{"formula": "tungsten substituting for silicon at the (211) twin boundary in C11b WSi2", "case": "most stable position, 1 antisite/0.85 nm²", "xc": "r²SCAN", "nearest-neighbour W-Si distance of the antisite atom [Å]": 2.61, "minimum W-W interatomic distance measured from the antisite atom [Å]": 2.66, "net Bader charge of the antisite W [e]": 0.41, "atomic volume of the W antisite from Voronoi tessellation [Å³]": 15.4}
{"formula": "F interstitial in amorphous In-Ga-Zn-O (In:Ga:Zn = 3:1:2)", "case": "EF − E_CBM = 0, Δμ = 0 with respect to ½F2", "xc": "r²SCAN", "remark": "a learned potential made the glass; not checked against measurements", "standard deviation of the formation energy over sites, charge state -1 [eV]": 0.27}
{"formula": "gas-phase dissociative ionization e⁻ + GeF4(thf) → GeF4⁺ + THF + 2 e⁻", "case": "thf: tetrahydrofuran", "xc": "r2SCAN-D4//ωB97X-D3(BJ)", "remark": "not checked against measurements", "thermochemical reaction threshold ΔE(0 K) [eV]": 14.95}
{"formula": "C (carbon)", "sg": "#227", "case": "point defect W_C, neutral defect with 2 unpaired electrons, concentration 1 × 10²⁰ cm⁻³", "xc": "PBEsol (partly with r2SCAN force constants) + T-matrix and Boltzmann transport", "remark": "the same calculation in r2SCAN missed its lab check; leaves out scattering by the defect's spin or reorientation; from a small supercell, whose images affect the defect strongly", "average inverse relaxation time for phonon-defect scattering at 4 THz (mass term only) [ns⁻¹]": 30, "average inverse relaxation time for phonon-defect scattering at 6 THz (mass term only) [ns⁻¹]": 1500, "average inverse relaxation time for phonon-defect scattering at 8 THz (mass term only) [ns⁻¹]": 210, "average inverse relaxation time for phonon-defect scattering at 12 THz (mass term only) [ns⁻¹]": 71, "average inverse relaxation time for phonon-defect scattering at 16 THz (mass term only) [ns⁻¹]": 54, "average inverse relaxation time for phonon-defect scattering at 24 THz (mass term only) [ns⁻¹]": 80}